Tl4TeSe4 (No. 12)
functional: r2SCAN+rVV10
formation energy from the elements: -0.33 eV/atom

KTlUBr6 (No. 163)
functional: r2SCAN+U
formation energy from the elements: -1.58 eV/atom

Ta2NbRh (No. 131)
functional: DFT-r2SCAN
formation energy from the elements: -0.35 eV/atom

Pd3AuTe6 (No. 146)
functional: r2SCAN+rVV10
formation energy from the elements: -0.21 eV/atom

NaTl2NpBr6 (No. 14)
functional: r2SCAN+U
formation energy from the elements: -1.55 eV/atom

manganese(III) carbonate (No. 2)
functional: r2SCAN+U
formation energy from the elements: -1.62 eV/atom

ScMg2Au8 (No. 12)
functional: DFT-r2SCAN
formation energy from the elements: -0.51 eV/atom

RbY(SO4)2 (No. 13)
functional: DFT-r2SCAN
formation energy from the elements: -2.27 eV/atom

Cs2SrCaSb2 (No. 115)
functional: r2SCAN+rVV10
formation energy from the elements: -1.01 eV/atom

NH4Ti(C2O4)2·2H2O (No. 181)
functional: r2SCAN+U+rVV10
formation energy from the elements: -1.27 eV/atom

Rb2TcI2Cl4 (No. 139)
functional: r2SCAN+rVV10
formation energy from the elements: -1.46 eV/atom

Mn2TiGe (No. 225)
functional: DFT-r2SCAN
formation energy from the elements: -0.28 eV/atom

rubidium indium molybdate (No. 164)
functional: DFT-r2SCAN
formation energy from the elements: -2.14 eV/atom

Sr2TiMoO6 (No. 47)
functional: r2SCAN+U
formation energy from the elements: -3.04 eV/atom

Nb12Sn3Sb (No. 47)
functional: DFT-r2SCAN
formation energy from the elements: -0.26 eV/atom

C16H12O11U (P-1)
functional: r2SCAN+rVV10
formation energy from the elements: -0.77 eV/atom

NbRuGe (No. 189)
functional: DFT-r2SCAN
formation energy from the elements: -0.45 eV/atom

NbVPt2 (No. 123)
functional: DFT-r2SCAN
formation energy from the elements: -0.65 eV/atom

Ag5Os2Cl12 (No. 2)
functional: r2SCAN+rVV10
formation energy from the elements: -0.61 eV/atom

TlOsTaO6 (No. 8)
functional: DFT-r2SCAN
formation energy from the elements: -1.84 eV/atom

Sr2Ag4GeSb3 (No. 115)
functional: r2SCAN+rVV10
formation energy from the elements: -0.46 eV/atom

MoP2O7 (P21/c)
functional: r2SCAN+U
formation energy from the elements: -2.34 eV/atom

BaCaCr2O8 (P-3m1)
functional: DFT-r2SCAN
formation energy from the elements: -2.52 eV/atom

RbK2BiI6 (No. 146)
functional: r2SCAN+rVV10
formation energy from the elements: -1.19 eV/atom